DFT results

[r2SCAN shifted to the HSE06 gap] monoclinic RbLuP2O7 [P2_1/c, #14]: direct optical absorption onset E_onset at 1 μm⁻¹ = 7.73 eV, theoretical absorption threshold measured from the band-gap energy = 0.84 eV, direct optical absorption onset E_onset at 10 μm⁻¹ = 8.71 eV, direct-transition absorption coefficient α(589 nm) = 0.00 per μm, ideal PCE at 0.5 μm absorber thickness (direct transitions only) = 0.0 %